With r²SCAN+rVV10, we obtain for the reaction Ru(EtCp)2 → Ru(EtCp)* + EtCp* (Ru(EtCp)2 = bis(ethylcyclopentadienyl)ruthenium) at a full inhibitor layer of aniline (bound by aniline → C6H6N* + ½ H2; 2.0 per nm²) on pristine Co(0001) (supercell area of 1.47 nm²) (remark: not checked against measurements; the inhibitors move aside, over an unknown barrier) a final-state energy with products adsorbed, relative to reactants at infinite separation of -0.13 eV.
With RPBE//rev-vdW-DF2, we obtain for the reaction Co(EtCp)2* → Co(cyclo[C(CHCH3)CHCHCHCH])(EtCp)* + H* on Si-terminated CoSi2(111) (remark: this method puts whole depositions too far uphill) a ΔE_rxn (species adsorbed separately) of 0.29 eV.
Calculations on the reaction NO* → N* + O* on Al-terminated γ-TiAl(110) with r²SCAN+rVV10//rev-vdW-DF2 (remark: not checked against measurements; the slab's lower magnetic state isn't used) yield a ΔE_rxn (species adsorbed separately) of -3.91 eV.
With rev-vdW-DF2, we obtain for the dissociation of adsorbed AlH(Me-amd) into adsorbed AlH and adsorbed Me-amd on Ir(111) (Me-amd: N,N'-dimethylacetamidinate) (remark: this method puts whole depositions too far uphill; a bond is so stretched that an adsorbate may be little more than its pieces) a ΔE_rxn (species adsorbed separately) of 0.52 eV.